First-principles data

transition-state theory on HSE06-D3(BJ) on r²SCAN+rVV10 geometries gives one Br atom on free-standing graphene with a four-atom hole (one C and its three neighbours) (remark: not checked against measurements; bonds of the sheet break open; rough, by a factor of ten or more; no tunnelling) a base-10 logarithm of the through-sheet barrier-crossing rate in s⁻¹ (from the landing position, 25 °C) of -0.6 and a base-10 logarithm of the through-sheet barrier-crossing rate in s⁻¹ (from the landing position, 400 °C) of 6.2.